DFT results

Q: What does r2SCAN+rVV10 give for a shorted capacitor of polar (Pca21) Hf0.5Zr0.5O2 (001) between Si-ended CoSi2(001) electrodes (8 cation planes thick, ordered alloy, fluorite-type CoSi2 strained to fit the film, abrupt single-domain model, polarization counted from cubic fluorite, with 1/2 O added and 1/2 H added for each outermost cation at its top interface, polarized away from the top interface, at the interface that the polarization points away from) (remark: not checked against measurements; the electrode is strained by up to 5.1%; an electrode reconstructed)?
A: The surface density of contacts between the film's Hf and the electrode's Si is 3.8 per nm², the minimum Hf(film)–Si(electrode) interatomic distance d_min is 3.39 Å and the mean contact distance between the film's hafnium and the electrode's silicon atoms is 3.39 Å.